{"formula": "the reaction SiF* → F* + Si* on Ni/Si-terminated NiSi(111)", "xc": "optB88-vdW//rev-vdW-DF2", "remark": "not checked against measurements", "reaction energy (each species adsorbed separately) [eV]": -0.40}
{"formula": "sapphire (aluminium oxide)", "case": "vacancy–C defect pair (Va_Al–C_Al), charge +2, spin 2, about C1 symmetry, nucleus: Al with 6 O at 1.89 to 1.94 Å, part of the defect, 3.69 Å from the atom with the most spin", "xc": "r²SCAN on HSE06 geometries", "remark": "the ground state is unsure", "quadrupole coupling eQVzz/h of ²⁷Al [MHz]": 3.24, "net spin on the atom (in its Voronoi cell) [electrons]": 0.000}
{"formula": "bixbyite In2O3", "sg": "Ia-3", "case": "C on O's site next to F on O's site, charge +1, atom: F with 4 In at 2.17 to 2.57 Å and 3 O at 2.73 to 2.80 Å, part of the defect", "xc": "r²SCAN", "Bader charge of F (ground state) [e]": -0.82}
{"formula": "the reaction CH3CH(CH3)CH2C(CH3)CH3* → CH3CH(CH3)CHC(CH3)CH3* + H* on Ru(0001)", "xc": "rev-vdW-DF2", "remark": "this method missed its lab check", "activation barrier from the adsorbed reactant [eV]": 0.29}
{"formula": "ZrHg3", "sg": "Pm-3m", "case": "r2SCAN structure", "xc": "LAK + Boltzmann transport with a constant mean free path", "remark": "the same calculation in r2SCAN missed its lab check; the lattice has imaginary phonons at 295 K in one or more functionals; the mean Hall coefficient's sign depends on the scattering that is assumed", "ordinary weak-field Hall coefficient at 295 K (negative if electron-like) [×10⁻¹⁰ m³/C]": 1.81}
{"formula": "polar orthorhombic (Pca21) ZrO2 with Mg on 3.12% of the cation sites and compensating vacancies on 1.56% of the O sites", "case": "(001) film at 0% biaxial strain, one quasi-random Zr31MgO63 cell, uniform polarization reversal with oxygen crossing the cation planes, through Pbcm", "xc": "HSE06 on r²SCAN+rVV10 geometries", "remark": "not checked against measurements", "switching barrier [meV per formula unit]": 157.5}
{"formula": "Pt(111) with a terrace F coverage of 3.7 nm⁻²", "case": "etch step *PtF2 + *F → PtF3(g) (the Pt is an adatom, and takes F from the terrace), 1.07 nm² cell", "xc": "RPBE//r²SCAN+rVV10", "remark": "not checked against measurements; its electronic state is in doubt", "reaction energy (to the adsorbed products, before desorption) [eV]": -0.43}
{"formula": "neopentane adsorbed on α-cristobalite SiO2(101) with 4.9 single silanols per nm²", "case": "coverage 0.61 per nm², intact", "xc": "HSE06-D3//r²SCAN+rVV10", "remark": "the same calculation in r2SCAN+rVV10 missed its lab check", "adsorption energy (negative if bound) [eV]": -0.38}
{"formula": "amorphous ternary oxide containing indium and gallium in a mole ratio of 1 to 1", "case": "O atom (neighbours Ga at 1.90 Å (which has 5 O), In at 2.20 Å (5 O), In at 2.23 Å (6 O), In at 2.34 Å (5 O); 3.64 Å from the defect) at an O vacancy holding one H (charge -1; as H on metal; the missing O was bonded to 1 In and 2 Ga; nearest metals Ga at 1.9 Å, Ga at 2.0 Å, In at 2.2 Å, In at 3.1 Å and Ga at 3.2 Å)", "xc": "HSE06 on r²SCAN geometries", "remark": "such values missed their lab check; a learned potential made the glass; it may ionize in a larger cell; metals trap two of the electrons, and in HSE06 such forms are almost never as stable as charge +1; the sign means little, as η is near 1", "quadrupole coupling C_Q of ¹⁷O [MHz]": 1.67, "field-gradient asymmetry η": 0.92}
{"formula": "amorphous In-Zn oxide (In:Zn = 1:1)", "case": "O atom (bonded to 2 In and 2 Zn at 1.94 to 2.36 Å), defect-free, quenched sample 4", "xc": "LAK on r²SCAN geometries", "remark": "such values missed their lab check; a learned potential made the glass", "quadrupole coupling C_Q of ¹⁷O [MHz]": 1.53}
{"formula": "single In impurity in OSG (SiCOH) with a CH3/Si ratio of 1", "case": "Fermi level at mid-gap", "xc": "r²SCAN", "remark": "not checked against measurements; the glass is a bond-switching model", "most stable charge state [e]": 1}
{"formula": "gas-phase dissociative electron attachment e⁻ + Zr(MeCp)Me → Zr(MeCp)⁻ + CH3", "xc": "ωB97M-V//ωB97X-D3(BJ)", "remark": "not checked against measurements; spin-contaminated", "thermochemical threshold energy at 0 K [eV]": 2.49}
{"formula": "amorphous indium gallium zinc oxide (In:Ga:Zn = 1:4:1 in atomic ratio) with interstitial chlorine", "case": "charge -1, as a chloride ion, with Cl bonded to In at 2.53 Å, In at 2.56 Å, Ga at 2.66 Å", "xc": "r²SCAN", "remark": "a learned potential made the glass", "highest harmonic wavenumber of the defect's atoms, with the host held [cm-1]": 305, "Bader charge of that Cl [e]": -0.67}
{"formula": "oxygen vacancy in amorphous mixed In–Zn oxide, metal ratio In:Zn = 1:5", "case": "150-atom sample no. 4, Fermi level at the conduction band minimum, against ½O2", "xc": "r²SCAN", "remark": "a learned potential made the glass; not checked against measurements; the highest saddle's energy is only estimated", "lowest formation energy plus long-range migration barrier (charge +2) [eV]": 2.68}
{"formula": "wurtzite AlN co-doped with Mg (16.7% of cation sites) and Hf (16.7% of cation sites)", "case": "(0001) film at -1% biaxial strain, one quasi-random Al32Mg8Hf8N48 cell", "xc": "DFT-LDA", "remark": "not checked against measurements", "lattice constant a [Å]": 3.186, "lattice constant c [Å]": 5.040}
{"formula": "two-atom system of uncharged O and Nb in free space", "case": "lowest electronic state found, relative to the separate atoms", "xc": "scalar-relativistic MP2", "remark": "not checked against measurements", "interaction energy (0.7 Å apart) [eV]": 215.4, "interaction energy (0.8 Å apart) [eV]": 118.6, "interaction energy (0.9 Å apart) [eV]": 64.30, "interaction energy (1 Å apart) [eV]": 33.75, "interaction energy (1.1 Å apart) [eV]": 16.03, "interaction energy (1.2 Å apart) [eV]": 5.361}
{"formula": "wurtzite Al0.75Sc0.25N with Y on 8.33% of the cation sites", "case": "(0001) film at -2% biaxial strain, one quasi-random Al32Sc12Y4N48 cell", "xc": "r²SCAN+rVV10", "mean Born effective charge of N (perpendicular to c) [e]": -2.78, "mean Born effective charge of N (along c) [e]": -2.89}
{"formula": "iridium(IV) oxide", "sg": "P4₂/mnm", "case": "Cu substitutional on O (Cu_O)", "xc": "RPBE on r²SCAN geometries", "remark": "not checked against measurements; a structure wasn't relaxed in its final electronic state", "solution energy (against bulk Cu and O2) [eV]": 4.32}
{"formula": "surface reaction AlH₂Cl* → AlH₂* + Cl* on the Al-terminated γ-TiAl(110) surface", "xc": "optB88-vdW//rev-vdW-DF2", "remark": "the same calculation in rev-vdW-DF2 missed its lab check", "energy of the transition state relative to the gas-phase reactant [eV]": -1.52}
{"formula": "polar orthorhombic (Pca21) HfO2 with La on 6.25% of the cation sites, Si on 3.12% of the cation sites and compensating vacancies on 1.56% of the O sites", "case": "stress-free, one quasi-random Hf29La2SiO63 cell, single domain, axis 1 the long one and 3 along the polarization as counted from fluorite", "xc": "HSE", "remark": "not checked against measurements; a more distorted form of the stress-free polar phase is lower", "elastic constant C11 [GPa]": 302, "elastic constant C22 [GPa]": 379, "elastic constant C33 [GPa]": 382, "elastic constant C23 [GPa]": 130, "elastic constant C13 [GPa]": 102, "elastic constant C12 [GPa]": 122}
{"formula": "SiH₃(NiPr₂) on clean Si(100)-p(2×2) with buckled dimers", "case": "coverage 0.85 per nm², reacted: split into SiC6H16N (on Si) and H (on Si), 1 Si-H bond opened", "xc": "RPBE-D3//r²SCAN+rVV10", "remark": "the same calculation in r2SCAN+rVV10 missed its lab check; other products may be lower", "reactive adsorption energy from the gas (negative if exothermic) [eV]": -2.05}
{"formula": "the gas-phase dissociative electron attachment e⁻ + SiH2(OH)2 → SiH(OH)2 + H⁻", "xc": "B2GP-PLYP-D3(BJ)//ωB97X-D3(BJ)", "remark": "not checked against measurements", "thermochemical threshold energy at 0 K [eV]": 3.44}
{"formula": "O monovacancy close to the am-Al₂O₃/beta-Ga₂O₃(2̄01) heterointerface", "case": "1.1 Å into the β-Ga2O3 from interface 1", "xc": "HISS", "remark": "one site in one model; shallow levels aren't counted", "stable charge with the Fermi level at the VBM of β-Ga2O3 [e]": 2, "stable charge with the Fermi level at the CBM of β-Ga2O3 [e]": 0.00}
{"formula": "P-doped amorphous SiO2 (PSG) with eight Si atoms for every P atom (simulation cell Si₃₂P₄O₇₄)", "case": "reaction P-O + HF → P-F + H-O of one molecule with one P-O bond, at one 1.58 Å bond picked for a low transition state, with the attacked P bonded to 4 O, and the leaving O to 1 P and 1 Si at an angle of 137° to the bond", "xc": "r²SCAN on r²SCAN+rVV10 geometries", "remark": "not checked against measurements; the glass is a bond-switching model", "energy of the molecule beside the bond before it reacts (relative to the free gas and the empty glass) [eV]": -0.65}